Formula  System  Functional  Remark  Result
Br + Hf system (two neutral atoms in free space)  lowest electronic state found, relative to the separate atoms  scalar-relativistic ωB97M-V  not checked against measurements; lacks spin-orbit coupling, which matters here  pair potential V(r) at r = 1.1 Å 131.3 eV; pair potential V(r) at r = 1.2 Å 86.20 eV; pair potential V(r) at r = 1.3 Å 56.93 eV; pair potential V(r) at r = 1.4 Å 36.62 eV; pair potential V(r) at r = 1.5 Å 22.98 eV; pair potential V(r) at r = 1.6 Å 13.72 eV
N on O's site in amorphous In-Ga-Zn oxide (In:Ga:Zn = 4:1:1)  at an O site originally bonded to In at 2.08 Å, In at 2.12 Å, In at 2.13 Å, Fermi level at the conduction band minimum, against ½N2 and ½O2  DD-PBE0  a learned potential made the glass; not checked against measurements, and a related check on crystals missed; a single hole may be bound too weakly; one site in one model  E^f (q = 0) 4.40 eV